OFR2 run on Al₂B₅N₄P₃ (Imm2, orthorhombic) finished: density of states within about 0.4 eV of the Fermi level = 0.175 states/eV per atom